We ran r²SCAN on Li₈CuN₃ in C2/m and found that its mean Li Bader volume is 3.5 Å³, its mean Cu Bader volume is 22.5 Å³ and its mean N Bader volume is 26.1 Å³.

We ran r²SCAN on K₃RhO₃ in P1̄ and found that its mean K Bader volume is 20.4 Å³, its mean Rh Bader volume is 23.8 Å³ and its mean O Bader volume is 17.7 Å³.

We ran r²SCAN on KNaCaSn in F-43m and found that its mean K Bader volume is 22.7 Å³, its mean Na Bader volume is 11.2 Å³, its mean Ca Bader volume is 18.5 Å³ and its mean Sn Bader volume is 70.0 Å³.

We ran r²SCAN on Nb₂Ni₃Pt₃ in R32 and found that its mean Nb Bader volume is 12.6 Å³, its mean Ni Bader volume is 11.7 Å³ and its mean Pt Bader volume is 17.7 Å³.

We ran r²SCAN on Sr3Ga2Ge2 in C2/m and found that its mean Sr Bader volume is 21.3 Å³, its mean Ga Bader volume is 28.2 Å³ and its mean Ge Bader volume is 37.0 Å³.

We ran r2SCAN+rVV10 on Ba₆SnN₂ in C2/c and found that its mean Ba Bader volume is 37.0 Å³, its mean Sn Bader volume is 71.3 Å³ and its mean N Bader volume is 19.2 Å³.

We ran r²SCAN on Ni₂PdCu₃ in R3̄m and found that its mean Ni Bader volume is 11.3 Å³, its mean Pd Bader volume is 15.1 Å³ and its mean Cu Bader volume is 11.0 Å³.

When CaHgSi in Cmcm is calculated with r²SCAN, the mean Ca Bader volume is 14.3 Å³, the mean Hg Bader volume is 29.8 Å³ and the mean Si Bader volume is 25.7 Å³.

When WMoTe₂Se₂ in P6̄m2 is calculated with r2SCAN+rVV10, the mean W Bader volume is 16.2 Å³, the mean Mo Bader volume is 14.4 Å³, the mean Te Bader volume is 28.5 Å³ and the mean Se Bader volume is 25.3 Å³.

When LuMn2 in Cmcm is calculated with r²SCAN, the mean Lu Bader volume is 16.4 Å³ and the mean Mn Bader volume is 19.2 Å³.

When Hf4Zr3In in Immm is calculated with r²SCAN, the mean Hf Bader volume is 22.6 Å³, the mean Zr Bader volume is 20.2 Å³ and the mean In Bader volume is 28.9 Å³.

We ran r²SCAN on Co₃GeN in Cmcm and found that its mean Co Bader volume is 9.9 Å³, its mean Ge Bader volume is 13.7 Å³ and its mean N Bader volume is 8.0 Å³.

When TlInI₂ in Amm2 is calculated with r2SCAN+rVV10, the mean Tl Bader volume is 30.2 Å³, the mean In Bader volume is 28.8 Å³ and the mean I Bader volume is 45.0 Å³.

When SrPdAl₉ in P6₃/mmc is calculated with r²SCAN, the mean Sr Bader volume is 19.7 Å³, the mean Pd Bader volume is 34.0 Å³ and the mean Al Bader volume is 16.9 Å³.

When RaMn2P2 in I4/mmm is calculated with r²SCAN, the mean Ra Bader volume is 29.9 Å³, the mean Mn Bader volume is 13.1 Å³ and the mean P Bader volume is 27.6 Å³.

We ran r²SCAN on CoGe₁₃Si₁₇P in Pm and found that its mean Co Bader volume is 15.8 Å³, its mean Ge Bader volume is 22.6 Å³, its mean Si Bader volume is 19.5 Å³ and its mean P Bader volume is 22.0 Å³.

When AgSn₂GeAs₄ in I4̄2m is calculated with r2SCAN+rVV10, the mean Ag Bader volume is 24.3 Å³, the mean Sn Bader volume is 26.7 Å³, the mean Ge Bader volume is 20.3 Å³ and the mean As Bader volume is 29.3 Å³.

We ran r²SCAN on Y2Pd3AlGe4 in P-4m2 and found that its mean Y Bader volume is 15.7 Å³, its mean Pd Bader volume is 21.0 Å³, its mean Al Bader volume is 8.2 Å³ and its mean Ge Bader volume is 20.0 Å³.

We ran r²SCAN on Zr₂TiO₆ in P4₂/mnm and found that its mean Zr Bader volume is 10.1 Å³, its mean Ti Bader volume is 6.9 Å³ and its mean O Bader volume is 13.5 Å³.

We ran r²SCAN on MnGa4 in Im-3m and found that its mean Mn Bader volume is 12.4 Å³ and its mean Ga Bader volume is 18.5 Å³.

When LaCoBN in P4/nmm is calculated with r²SCAN, the mean La Bader volume is 18.4 Å³, the mean Co Bader volume is 11.8 Å³, the mean B Bader volume is 6.6 Å³ and the mean N Bader volume is 14.2 Å³.

When Sr2Au6In in P-3m1 is calculated with r²SCAN, the mean Sr Bader volume is 18.2 Å³, the mean Au Bader volume is 24.9 Å³ and the mean In Bader volume is 19.3 Å³.

We ran r2SCAN+rVV10 on C₂₆H₃₈Cl₂N₂O₄Ru₂ in P1̄ and found that its mean N Bader volume is 10.9 Å³, its mean H Bader volume is 6.6 Å³, its mean Ru Bader volume is 13.7 Å³, its mean C Bader volume is 8.9 Å³, its mean O Bader volume is 13.4 Å³ and its mean Cl Bader volume is 32.8 Å³.

When C12H19N3O3 in P21 is calculated with r2SCAN+rVV10, the mean C Bader volume is 9.3 Å³, the mean H Bader volume is 5.4 Å³, the mean O Bader volume is 17.3 Å³ and the mean N Bader volume is 15.0 Å³.

We ran r²SCAN on YMgSn in Pnma and found that its mean Y Bader volume is 19.2 Å³, its mean Mg Bader volume is 8.2 Å³ and its mean Sn Bader volume is 48.8 Å³.

When C₄H₁₂BrP in P6₃mc is calculated with r2SCAN+rVV10, the mean C Bader volume is 13.4 Å³, the mean H Bader volume is 6.5 Å³, the mean P Bader volume is 6.0 Å³ and the mean Br Bader volume is 42.5 Å³.

We ran r²SCAN on MgSi₂ in R3̄m and found that its mean Mg Bader volume is 6.7 Å³ and its mean Si Bader volume is 25.4 Å³.

When HfRhPdGa in I-4m2 is calculated with r²SCAN, the mean Hf Bader volume is 12.5 Å³, the mean Rh Bader volume is 18.5 Å³, the mean Pd Bader volume is 17.6 Å³ and the mean Ga Bader volume is 13.8 Å³.

When PNF₂ in Cmc2₁ is calculated with r2SCAN+rVV10, the mean P Bader volume is 3.0 Å³, the mean N Bader volume is 18.5 Å³ and the mean F Bader volume is 15.7 Å³.

We ran r2SCAN+rVV10 on Ti₃Te₄ in C2/m and found that its mean Ti Bader volume is 11.9 Å³ and its mean Te Bader volume is 34.2 Å³.

When Ca2NiZn4Ga3 in P-4m2 is calculated with r²SCAN, the mean Ca Bader volume is 14.2 Å³, the mean Ni Bader volume is 17.5 Å³, the mean Zn Bader volume is 18.1 Å³ and the mean Ga Bader volume is 21.1 Å³.

When La₂CoNi₃Sb₄ in P4̄m2 is calculated with r²SCAN, the mean La Bader volume is 22.2 Å³, the mean Co Bader volume is 15.3 Å³, the mean Ni Bader volume is 15.3 Å³ and the mean Sb Bader volume is 24.5 Å³.